Computed values

compound; space group; system; functional; CBM depth below vacuum [eV]
HgZn2O3; Fdd2, #43; (010) facet, 10.2 Å thick; r²SCAN; 5.04